r²SCAN predicts that Sr₂HfNbO₆ in P4/mmm (remark: doubtful: it includes the strain energy of another functional's geometry) has a formation energy of -3.34 eV atom⁻¹. r²SCAN gives cubic LaTiO₃ in Pm-3m a formation energy of -3.48 eV atom⁻¹. rev-vdW-DF2 predicts that NbSiCSn in R3m has a formation energy of 0.35 eV atom⁻¹. PBEsol predicts that ordered Sn₀.₅Ge₀.₅Sb₂Te₄ in Cm has a formation energy of -0.05 eV atom⁻¹. WC gives Pb₂Hf₂P₃Cl₃ in P-6m2 (remark: doubtful: it includes the strain energy of another functional's geometry) a formation energy of -0.62 eV atom⁻¹. PBE predicts that Pt₂VSi in P2₁/m has a formation energy of -0.44 eV atom⁻¹. PET-OMat-S (machine-learned potential) predicts that Lu3Pt2CoBi3 in Imm2 has a formation energy of -0.78 eV atom⁻¹. PBEsol predicts that LiMnVF6 in P42nm has a formation energy of -2.69 eV atom⁻¹.